Calculated properties

The etch step (*Ge)2(*GeH)Ge• + HCl(g) → (*Ge)2(*GeH)GeCl + H(g) (the dangling bond taking Cl from HCl) on H-terminated Ge(100)-(2×1) (one H per dimer atom) (cell area 1.28 nm²) was studied in HSE06-D3(BJ)//r2SCAN+rVV10 (remark: its k-points omit Γ, so the gap may be too wide), where its slab LUMO energy vs. vacuum after reaction, with any gas-phase product removed equals -3.67 eV.